Calculated properties

ZrSe5 (Cmcm); optB86b-vdW; ΔEf: -0.7 eV/atom
Mg5SSe3Te (P3m1); r2SCAN; magnetization M: 0.0 μB/atom
Hf2PdS4 (C2/m); r2SCAN; ΔEf: -1.5 eV/atom
In2ScSe6Tl3 (C2/m); the study of doping limits (r2SCAN+rVV10, against HSE06's band edges); EC − EF at the n-type doping limit: -0.42 eV
CuHgBeAlTe4 (I-4), interstitial H; r2SCAN, against HSE06's band edges; donor energy level below the bottom of the conduction band: 1.07 eV; trap depth of the deepest defect level, relative to the nearest band edge: 0.75 eV; acceptor ionisation energy (EA − EV): 0.75 eV; formation energy of H_i⁺ at the VBM: 1.15 eV
WRe5Ga6Si6 (Pmm2); r2SCAN; formation energy ΔEcp relative to the most competing phases: 57 meV per atom; cohesive energy per atom: 5.29 eV/atom; density of states at the Fermi level: 0.18 per eV per atom
HfSeTe (C2/m); r2SCAN+rVV10; magnetization M: 0.0 μB/atom
Al3C2CaN (P6_3/mmc), (0001)-oriented surface; r2SCAN; surface energy: 1.2 J m⁻²